DFT results

Formula; Space group; Method; Remark; Result
N2ScV; #166; r2SCAN; -; "log moment slope with log volume 1.62; hydrostatic bulk modulus 237 GPa"
CuGdO3; #167; r2SCAN; -; "gap slope with pressure 0.8 meV/GPa; calculated gap slope with log volume -0.15 eV; calculated least direct gap slope with log volume -0.48 eV; log moment slope with log volume 0.07; hydrostatic bulk modulus 188 GPa"
ClH2O2Sm; #62; r2SCAN; -; "electron density of states mass 1.0 m_e; effective density of conduction states at 300 K 2.6e+19 per cm³; distance to the next conduction band 0.28 eV; hole mass 1.9 m_e; hole density of states mass 2.3 m_e; effective density of valence states at 300 K 8.7e+19 per cm³"
BaGa(PO4)2; P-3; r2SCAN; -; volume 13.2 Å³ per atom
GaNb8; #69; r2SCAN; -; "electrons per atom (filled shells, Nb 4d) 4.2; band centre from the Fermi level (filled shells, Nb 4d) -1.75 eV; electrons per atom (filled shells, Ga 4s) 1.1; band centre from the Fermi level (filled shells, Ga 4s) -6.99 eV; electrons per atom (filled shells, Ga 4p) 2.3; band centre from the Fermi level (filled shells, Ga 4p) -2.74 eV"
Mg2Pd4Pt2P; I4/mmm; r2SCAN; -; "interband ε2 (3 eV) 9.6; interband ε2 (5 eV) 6.0"
AgGaLa2Se5; #36; r2SCAN+rVV10; -; energy of formation -1.51 eV per atom
HO5STm; #14; r2SCAN shifted to the HSE06 gap; -; "refractive index at 589 nm (along b) 1.71; refractive index at 589 nm (at 61° from a) 1.71; refractive index at 589 nm (at 19° from c) 1.72"
EuPRbS4; #11; r2SCAN+rVV10; -; "electrons per atom (filled shells, Rb 4p) 6.0; band centre from the valence band top (filled shells, Rb 4p) -12.47 eV; electrons per atom (filled shells, Eu 5d) 1.3; electrons per atom (filled shells, Eu 4f) 6.9; band centre from the valence band top (filled shells, Eu 4f) -0.11 eV; electrons per atom (filled shells, P 3p) 2.8"
CsK2O4Re; #82; r2SCAN; -; "energy above hull 28 meV/atom; cohesive energy 4.47 eV/atom; density 4.60 g/cm³; formation energy with spin-orbit coupling -1.801 eV/atom"
Pd2PtTi; #38; r2SCAN; -; energy of formation -0.76 eV per atom
Ca(NH2SO3)2·4H2O; #15; HSE06; -; "calculated least direct gap 6.82 eV; calculated band gap with spin-orbit coupling 6.77 eV"
Ag6ZnSn; Amm2; r2SCAN; -; bulk modulus 94 GPa
bcc Sn; Im-3m; r2SCAN; elastically unstable; "elastic constant (C11) 44.5 GPa; elastic constant (C12) 57.6 GPa; elastic constant (C44) 17.5 GPa"
MoSe4Te2W2; #156; r2SCAN+rVV10; -; "mean Bader basin volume (W) 14.6 Å³; mean Bader basin volume (Mo) 15.3 Å³; mean Bader basin volume (Te) 29.9 Å³; mean Bader basin volume (Se) 25.4 Å³"
Cu2Ga3Zr; #65; r2SCAN; -; "electrons per atom (filled shells, Ga 4p) 2.3; band centre from the Fermi level (filled shells, Ga 4p) -3.68 eV"
ordered Hf0.75Ti0.25C; #65; r2SCAN; -; "states at the Fermi level per eV per atom of its element (Hf 5d) 0.073; states at the Fermi level per eV per atom of its element (Ti 3d) 0.13; states at the Fermi level per eV per atom of its element (C 2p) 0.14"
Co2PdSc3; #123; r2SCAN; -; bulk modulus 108 GPa
MgCuIn4; I4/mcm; r2SCAN; -; resistivity times mean free path along worst axis 16.4 ×10⁻¹⁶ Ω m²
Cl8HgLi2Pu; #10; r2SCAN+U; -; magnetisation 0.15 T
InLa2Ru; #63; r2SCAN; -; "mean Bader basin volume (La) 25.7 Å³; mean Bader basin volume (Ru) 29.3 Å³; mean Bader basin volume (In) 34.6 Å³"
Ba2PdZn6Ga; R-3m; r2SCAN; -; "absorption of a small sphere in water (400 to 700 nm) 18 μm²/μm³; absorption of a small sphere in water (700 to 1350 nm) 4.9 μm²/μm³"
BiLa2O5; #14; r2SCAN; -; "plasma frequency 0.48 eV; rms Fermi velocity 1.90 ×10⁵ m/s; resistivity times mean free path 434 ×10⁻¹⁶ Ω m²; lowest plasma frequency 0.14 eV; highest plasma frequency 0.74 eV; resistivity times mean free path along best axis 194 ×10⁻¹⁶ Ω m²"
Sc2Ti3Sn4; P21/c; r2SCAN; -; "resistivity times mean free path along worst axis 41.3 ×10⁻¹⁶ Ω m²; spin polarisation of current 10 %"
CI5La3; #2; r2SCAN+rVV10; -; "electron density of states mass 2.3 m_e; effective density of conduction states at 300 K 8.9e+19 per cm³; distance to the next conduction band 0.49 eV; hole mass 1.3 m_e; hole density of states mass 1.8 m_e; effective density of valence states at 300 K 5.8e+19 per cm³"
Ba2Pd2Sb; #15; r2SCAN+rVV10; -; "interband ε2 (0.5 eV) 36; interband ε2 (0.75 eV) 17; interband ε2 (1 eV) 12; interband ε2 (1.25 eV) 15; interband ε2 (1.5 eV) 15; interband ε2 (2 eV) 13"
AuCrPd6; #123; r2SCAN; -; "shear modulus 52.3 GPa; Young's modulus 142 GPa; Poisson ratio 0.36; density 12.2 g/cm³; hydrostatic bulk modulus 173 GPa; universal anisotropy index 1.1"
Al3AuSr; #107; r2SCAN; -; "interband ε2 (0.5 eV) 32; interband ε2 (0.75 eV) 26; interband ε2 (1 eV) 25; interband ε2 (1.25 eV) 25; interband ε2 (1.5 eV) 23; interband ε2 (2 eV) 20"
Ca2PdF6; P42/mnm; HSE06; -; calculated least direct gap 4.28 eV
AuPdZn6; #12; r2SCAN; -; elastic constant (C46) 16.0 GPa
In2Ni8Sb; #12; r2SCAN; -; resistivity times mean free path along worst axis 10.8 ×10⁻¹⁶ Ω m²
Ni8Ge2As; Immm; r2SCAN; -; "states at the Fermi level per eV per atom of its element (Ni 3d) 0.54; states at the Fermi level per eV per atom of its element (Ge 4s) 0.037; states at the Fermi level per eV per atom of its element (Ge 4p) 0.19; states at the Fermi level per eV per atom of its element (As 4s) 0.032; states at the Fermi level per eV per atom of its element (As 4p) 0.40"